First-principles data

At the SevenNet-l3i5 (machine-learned potential) level, SnGe4Se5 (Immm, no. 71) shows an E_f of -0.25 eV per atom.